According to r²SCAN+rVV10, tetragonal InGaSb₂ (100) [zincblende (110)] covered by hexagonal InGaO₃ (10-12) has a separation work of 0.90 J m⁻², a d_min (film–substrate) of 1.89 Å and a potential step due to the interface dipole of 1.11 eV.
According to r²SCAN+rVV10, cubic Au (111) covered by tetragonal MoO₂ (101) has a separation work of 1.29 J m⁻² and a d_min (film–substrate) of 2.59 Å.
According to r²SCAN+rVV10 with dielectric-dependent hybrid r²SCAN band edges, tetragonal AlInP₂ (100) [zincblende (110)] on a tetragonal AlInAs₂ (112) [zincblende (110)] substrate, lattice match 3 (remark: not checked against measurements) has a valence-band edge of AlInP₂ above that of AlInAs₂ of -0.54 eV and a conduction-band edge of AlInP₂ above that of AlInAs₂ of 0.25 eV.
According to r2SCAN, the interface between Ag and ZnSe (001) has an interfacial energy σ of 0.76 J m⁻².